Crystal & Space group & System & Functional & Remark & Result \\
\hline
gaseous InCl2(NH2)⁺ & - & doublet, cation of: amidodichloroindium & ωB97X-D3(BJ) & - & Hirshfeld atomic charge of In 0.85 e; Hirshfeld charge on each Cl atom -0.10 e; q_Hirshfeld(NH2 ligand) 0.36 e; Hirshfeld spin density on In 0.03; per-atom Cl Hirshfeld spin population 0.00; Hirshfeld Nα − Nβ for the amido ligand 0.97 \\
H interstitial in 5:1:6 (In:Ga:Zn) amorphous In-Ga-Zn oxide & - & site-averaged & DD-PBE0 & a learned potential made the glass; not checked against measurements; some of its traps are shallow in r2SCAN, and may ionise in a larger cell & formation energy difference ΔEf (OH adjacent to two trapped electrons − hydride, q = -1) -0.48 eV \\
unsupported 5-cation-layer (111) slab cleaved from ferroelectric o-ZrO2 (Pca21) & - & polar c axis, OH⁻ groups added to the positive face and H⁺ ions to the negative face, 1 of each per 46 Å² surface cell & r²SCAN+rVV10 & not checked against measurements & bulk-referenced out-of-plane strain between cation planes 1 and 2 (labeled from the face with positive bound polarization charge) 0.3 %; bulk-referenced out-of-plane strain between cation planes 2 and 3 (labeled from the face with positive bound polarization charge) -0.3 %; bulk-referenced out-of-plane strain between cation planes 3 and 4 (labeled from the face with positive bound polarization charge) 0.1 %; bulk-referenced out-of-plane strain between cation planes 4 and 5 (labeled from the face with positive bound polarization charge) -0.4 % \\
the gas-phase dissociative electron attachment e⁻ + Mg(NH2) → Mg + NH2⁻ & - & - & ωB97M-V//ωB97X-D3(BJ) & not checked against measurements & thermochemical threshold Eth(0 K) 1.06 eV \\
the gas-phase reaction [SrBr2]2 → 2 SrBr2 & - & - & a collision-limit estimate on r²SCAN-D4//PBE0-D3(BJ) & not checked against measurements & log10(k∞,max/s⁻¹) at 200 °C -5.4; log10(k∞,max/s⁻¹) at 300 °C -1.1; log10(k∞,max/s⁻¹) at 400 °C 1.9 \\
cleavage of the Ga–As bond by H3PO4 in water for the Ga(OH)2(H2O)-AsH2 cluster model of GaAs & - & microsolvated by 6 extra waters, 1 mol/L etchant, metal binds the entering ligand first & LC-ωPBE-D3(BJ)/SMD//B3LYP-D4 & this method missed its lab check; in ωB97M-V/SMD it lies below a neighboring minimum, so is no barrier from that side; the vibrations don't confirm a saddle; includes the metal's uptake of water; the metal may hold too few waters & G(TS3, Ga-As breaking) − ΣG(isolated reactants) at 25 °C -23.9 kJ/mol \\
amorphous oxide of In and Zn in the atomic ratio 1:1 & - & Zn atom (bonded to 4 O; 2.47 Å from the defect) at an O vacancy (charge +2; the missing O was bonded to 1 In and 3 Zn; nearest metals Zn at 2.3 Å, Zn at 2.3 Å, Zn at 2.5 Å, In at 2.5 Å and Zn at 3.0 Å) & LAK on r²SCAN geometries & such values missed their lab check; a learned potential made the glass & nuclear quadrupole coupling constant C_Q of ⁶⁷Zn 45.6 MHz \\
H-terminated Si(001)-(2×1) with a nearby top-layer Sb atom (one atom, nearest equivalent site not bonded to the reaction site) & - & reaction H* + H* → H2(g) (recombinative desorption) at neighbouring atoms of two dimers in one row (Si-H and Si-H), Sb not H-terminated, 2.36 nm² slab cell & transition-state theory on r²SCAN+rVV10 & this method missed its lab check on barriers & log10[k(400 °C)/s⁻¹] -3.1; log10[k(600 °C)/s⁻¹] 0.9; log10[k(800 °C)/s⁻¹] 3.4; log10[k(1000 °C)/s⁻¹] 5.1 \\
sapphire (Al2O3) & - & C-for-O substitution, charge +3, spin 1/2, about C1 symmetry, nucleus: O with 1 C at 1.43 Å and 3 Al at 1.95 to 2.07 Å, 1.43 Å from the atom with the most spin & DD-PBE0 on HSE06 geometries & - & isotropic ¹⁷O HFCC -9.48 MHz; electron–nuclear dipolar coupling constant T for ¹⁷O (A∥ = A_iso + 2T) -13.0 MHz; CQ(¹⁷O) -7.79 MHz; ∫(ρ↑ − ρ↓) dV over the atom's Voronoi cell 0.065 electrons \\
gas-phase reaction SiH3N(C(CH3)(NCH(CH3)2))(CH(CH3)2) → SiH3N(C(CH3)(NCH(CH3)2))(CHCH3) + CH3 & - & - & a collision-limit estimate on r²SCAN-D4//PBE0-D3(BJ) with Lindemann falloff & not checked against measurements & log10 of an upper bound on the rate constant in s⁻¹ at 300 °C, in 100 Pa of N2 -5.5 \\
adsorbed N2H4 on Ru(10-15) & - & - & rev-vdW-DF2 & this method missed its lab check & E_ads (negative if bound) -2.04 eV; formation energy relative to NH3(g) and H2(g) -0.15 eV \\
otherwise H-saturated Si(110) & - & reaction SiH4(g) → SiH3* + H* (dissociative adsorption) at two bonded surface atoms (bare Ge and bare Ge), slab model with a 1.25 nm² lateral cell & transition-state theory on HSE06-D3(BJ)//r²SCAN+rVV10 with a ωB97M-V cluster correction & r2SCAN+rVV10 missed its lab check on barriers & log10 of the rate constant in s⁻¹ from the adsorbed state at 800 °C 7.7; log10 of the rate constant in s⁻¹ from the adsorbed state at 1000 °C 8.3 \\
cyclo[CH(SiI2)CHCHCHCH]* ⟶ (Cp)* + SiI2* on CoSi2(111) with Si termination & - & - & optB88-vdW//rev-vdW-DF2 & not checked against measurements & reaction energy for separately adsorbed reactants and products 0.06 eV \\
m-HfO2 (-111) slab in vacuum (P21/c, 5 cation layers) & - & adsorbate density 6 H2O/44 Å² on each face & PBEsol on r²SCAN+rVV10 geometries & the same calculation in r2SCAN+rVV10 missed its lab check & surface energy per unit area (mean of both faces, relative to the crystal and free H2O at 0 K) -1.1 J m-2; adsorption energy per H2O relative to the bare film (negative if favorable) -1.023 eV \\
wurtzite AlN & P63mc & interstitial H next to interstitial H, charge -1, spin 1/2, about C3v symmetry, nucleus: N with 4 Al at 1.88 to 1.90 Å, 2.36 Å from the atom with the most spin, mean of 3 alike & DD-PBE0 on HSE06 geometries & this charge is never the stable one & isotropic ¹⁴N hfcc 6.41 MHz; axial part b of the ¹⁴N hyperfine interaction (A∥ = a_iso + 2b) 2.56 MHz; e²Qq/h (¹⁴N) 0.10 MHz; ∫(ρ↑ − ρ↓) dV over the atom's Voronoi cell 0.045 electrons \\
ferroelectric orthorhombic (Pca2_1) Hf0.5Zr0.5O2(111) sandwiched between short-circuited Ir(111) electrodes & - & 4 cation planes thick, ordered alloy, fcc Ir strained to fit the film, abrupt single-domain model, polarization counted from cubic fluorite, at the interface that the polarization points away from & r²SCAN+rVV10 & not checked against measurements & area-normalised count of contacts from film oxygen to electrode iridium 8.8 per nm²; shortest distance from a film oxygen atom to an electrode iridium atom 1.98 angstrom; average O(film)–Ir(electrode) contact distance 2.14 angstrom; area-normalised count of contacts from film hafnium to electrode iridium 15.5 per nm²; shortest distance from a film hafnium atom to an electrode iridium atom 2.98 angstrom; average Hf(film)–Ir(electrode) contact distance 3.45 angstrom \\
CuAu-I ordered InGaAs2 & - & Ga monovacancy next to the H interstitial, ordered alloy, lowest-energy configuration for each charge state & HSE06 & not checked against measurements & ΔV_rel (q = -1, EF = EV) -3.5 Å³; defect relaxation volume in charge state -1 at EF = E_CBM -20.1 Å³; gradient of formation energy against tensile biaxial strain, (001) plane, charge -1, p-type limit (EF at VBM) 2 meV/%; strain coefficient of the formation energy (tension positive) for uniaxial loading along [100] of the tetragonal cell with free lateral relaxation, most negative or least positive over orientations, charge -1, Fermi level at EV -5 meV/%; formation energy change per unit tensile strain under uniaxial stress along [100] (tetragonal axes), highest value over orientations, q = -1, EF at the valence band maximum 7 meV/% \\
reaction 1/2 [RhCl(PF3)2]2(g) + 2 AlI3(g) → RhAl(s) + AlClI2(g) + 2 PF3(g) + 2 I2(g) & - & - & ωB97M-V with measured sublimation enthalpies and rev-vdW-DF2's formation energy of the solid & this method missed its lab check & ΔH_298K for the reaction 1.50 eV \\
hexagonal TiB2 & P6/mmm & Ag interstitial & optB86b-vdW on r²SCAN geometries & not checked against measurements; may not be converged with the cell's size; it pushes an atom of B off its site & solution energy of Ag relative to bulk Ag 11.63 eV \\
single Te atom adsorbed on a suspended 2H-WTe2 monolayer & - & - & rev-vdW-DF2 & such values missed their lab check & ε(0/-1) − Ev 1.52 eV; Ec − ε(0/-1) -0.42 eV; charge-state transition energy E(0/-1) on the absolute vacuum scale -3.38 eV \\
TS for the homogeneous vapor-phase exchange of ligands that converts GeCl4 and Si2H6 into GeHCl3 and SiH3SiH2Cl & - & reaction path with 2S+1 = 1 & ωB97X-D3(BJ) & - & interatomic distance R(Si-Cl) of the incipient bond 2.48 angstrom; forming-bond Si-Cl Mayer BO 0.51 \\
aqueous-phase ligand exchange between [Hf(OH)4(H2O)2] and C2H5NO2 yielding [Hf(C2H4NO2)(OH)3(H2O)2] + H2O & - & ligand, in any protonation state: acetohydroxamate & LC-ωPBE-D3(BJ)/SMD//B3LYP-D4 with no outer waters & not checked against measurements, and ωB97M-V/SMD's mean absolute error on binding constants is 8.1 log units & logarithmic equilibrium constant log K at 25 °C 5.5 \\
HCOOH adsorbate on molybdenum (110) with ethylbenzene preadsorbed at an areal density of 1.7 nm⁻² & - & 1.75 nm² cell, PhEt: ethylbenzene & rev-vdW-DF2 & the search may have missed a lower arrangement of the layer & net charge of the adsorbed species by Bader analysis -1.06 e; ΔΦ_ads -0.08 eV; highest-frequency harmonic mode of the adsorbate 3478 cm^-1 \\
Ge(001)-(2×1) with all other surface sites capped by Cl & - & reaction AsH3(g) → AsH2* + H* (dissociative adsorption) at the two atoms of one dimer (bare Ge and bare Ge), slab model with a 2.56 nm² lateral cell & transition-state theory on HSE06-D3(BJ)//r²SCAN+rVV10 with a ωB97M-V cluster correction & r2SCAN+rVV10 missed its lab check on barriers & log10 of the rate in s⁻¹ per unoccupied site for gas-phase reactant at 1 Torr crossing the barrier at 400 °C 3.0; log10 of the rate in s⁻¹ per unoccupied site for gas-phase reactant at 1 Torr crossing the barrier at 500 °C 2.9; log10 of the rate constant in s⁻¹ from the adsorbed state at 300 °C 2.7; log10 of the rate constant in s⁻¹ from the adsorbed state at 400 °C 4.2; log10 of the rate constant in s⁻¹ from the adsorbed state at 500 °C 5.3 \\